First-principles data

[RPBE on rescaled rev-vdW-DF2 geometries] substitutional Sb at a site 4.4 Å below the Ru(101̄1) surface (remark: the same calculation in rev-vdW-DF2 missed its lab check on pure metals): substitutional incorporation energy (Sb source: gaseous SbH₃ minus 3/2 H₂, Ru sink: crystalline Ru) = -0.11 eV
[r2SCAN+rVV10] amorphous LaAlO₃ network, one Ar atom, at one cell's bottleneck, in a ring of 1 Al, 4 La and 5 O atoms, centred 1.65 Å from the nearest atom of the undisturbed glass, closest contact Ar to O 2.60 Å (remark: not checked against measurements; a learned potential made the glass; bonds of the glass change): percolation barrier for permeation through the glass, measured from the free gas = 2.62 eV, percolation barrier for diffusion through the glass, measured from the deepest site = 1.82 eV, zero-point energy correction to the permeation barrier = 0.03 eV